First-principles data

| Formula | Symmetry | System | Functional | Remark | Relaxed work of separation (both faces together) [J/m²] |
|---|---|---|---|---|---|
| Ru | P63/mmc | cleavage through a sheet of Nb on Ru sites in the (0001) plane, 3.95 Nb per nm² or 1 per 4 primitive cells of the plane, neutral cell, cut between atomic planes 2.13 Å apart | PBEsol on rescaled r2SCAN geometries | not checked against measurements | 5.96 |